First-principles data

- Ba16Mo8O48Sc7Zn (Fmmm, No. 69): r²SCAN+U volumetric mass density 6.22 g cm⁻³
- Bi3ScO6 (Ia-3): r²SCAN volume per atom 15.8 Å³/atom
- Au3BaLi2 (Cmcm, No. 63), (130) slab: r²SCAN+rVV10 E_surf 0.79 J/m2
- Al3Hf2Ni (P63/mmc, No. 194): r²SCAN (remark: the magnetic order is undecided) maximum on-site magnetic moment 0.34 μ_B, net magnetization 0.16 T, absolute DOS spin polarization at E_F 24 %, energy by which FM order is favored over the best competing order 2 meV per magnetic atom
- BiCa2O6Sc (P21/c, No. 14): r²SCAN formation energy from the elements -2.69 eV/atom
- AgHf4Pd (P4/mmm, No. 123), (001) slab: PBEsol E_surf 1.57 J/m2
- B2 ScZn: r²SCAN modulus of rigidity 51 GPa, E 127 GPa
- Bi2TeZr3 (Cmcm, No. 63), (010) slab: r²SCAN E_surf 0.62 J/m2
- dihafnium nitride (Pnnm, No. 58), (101) slab: r²SCAN E_surf 2.42 J/m2
- Mg2MnNb2O8 (C2/c): r²SCAN+U volumetric mass density 4.68 g cm⁻³, energy above the convex hull of competing phases 4 meV atom⁻¹
- Cu2MgSiTe4 (I-42m): derived from a search for surface states (r²SCAN+rVV10) semilocal E_g(surface)/E_g(bulk) 97 %
- NiTa5 (C2/m, No. 12), (11-2) slab, ISPIN = 1: r²SCAN electron work function 4.59 eV
- Cd3Ga2Te6 (C2, No. 5): r²SCAN net spin moment 0.00 μB/atom
- Ni2W (Immm, No. 71): r²SCAN volume per atom 12.1 Å³/atom
- BFe6Ga2 (P-62m, No. 189), (10-10) slab: RPBE E_ads(O) from RPBE -0.51 eV, E_ads(C) from RPBE 2.07 eV, RPBE adsorption energy of C relative to that of O 2.58 eV
- CdMnO4Sn (Imma, No. 74): HSE06 maximum on-site magnetic moment 4.24 μ_B, net magnetization 0.00 T, energy by which FM order is favored over the best competing order -11 meV per magnetic atom
- Mg16Sn15GeAs16P16 (C2): HSEsol net spin moment 0.00 μB/atom
- V3O7 (I4/mmm): r²SCAN volumetric mass density 3.80 g cm⁻³, energy above the convex hull of competing phases 5 meV atom⁻¹, cohesive energy per atom 5.92 eV/atom, electronic density of states at the Fermi level N(E_F) 0.11 per eV per atom [experimental value: V3O7 (C2/c): density 3.61 g/cm³]
- BiF20Sb3 (C2, No. 5), neutral Bi-site vacancy, bismuth-rich environment: r²SCAN+rVV10 energy of formation 12.50 eV
- Br2Li4O (I4/mmm, No. 139): an optimally tuned hybrid (PBE-based, with a spin-orbit correction) computed band gap indirectness (E_dir − E_g) from the optimally tuned hybrid 0.05 eV
- Sb7(PF6)F34 (P-1), (-111) surface: r²SCAN+rVV10 E_surf 0.13 J/m2
- AlSc3Si2 (Cmcm, No. 63): r²SCAN formation energy from the elements -0.73 eV/atom
- Au3Hf (Pmmn, No. 59), (001) slab: r²SCAN+rVV10 E_surf 1.73 J/m2
- Pd5Au5In2 (C2/m): r²SCAN formation energy from the elements -0.32 eV/atom
- famatinite Cu3S4Sb: PBEsol bulk modulus K 82 GPa
- MgN2Zr (I41/amd, No. 141), (100) slab: HSE06, as a correction to r²SCAN ionization energy (HSE06) 4.64 eV, HSE06 electron affinity 3.04 eV
- Ag2GeK2S4 (Fddd, No. 70): r²SCAN+rVV10 bulk modulus K 30 GPa
- Ag2CaMg3 (P6/mmm, No. 191), (10-10) slab: r²SCAN (remark: on the CaMg side of (10−10), next to Ca and Mg) r²SCAN co-adsorption energy of adjacent H2 fragments -1.08 eV
- La8O26Si5Sr2Ti (P1, No. 1), (1-10) slab: r²SCAN E_surf 1.14 J/m2
- Li3Rh2Zn4 (P-3m1): r²SCAN modulus of rigidity 36 GPa, E 95 GPa
- Cu8Ga7O16Sb (P1, No. 1), (-111) slab: r²SCAN (remark: perhaps lowered by a distortion) E_surf 0.64 J/m2
- CrB-type NbB (Cmcm): r²SCAN modulus of rigidity 210 GPa, E 501 GPa